Calculated properties

r2SCAN run on orthorhombic Sc₂Cu₅Ga₃ (100) surface [Cmc2₁, orthorhombic] finished: electron work function = 4.25 eV